TaPt (Cmcm) by hybrid DFT (HSE06) → aggregate shear-wave velocity V$_S$ 2.026 km/s, Debye characteristic temperature from elastic data 266.6 K